Computed values

[r²SCAN] NaEuCr2O8 (I-4m2): band-gap shift per unit pressure = 21.9 meV/GPa, theoretical volume deformation potential of the band gap a_V = -1.51 eV, d ln μ/d ln V of the magnetic moment μ = 0.23, bulk modulus = 68.8 GPa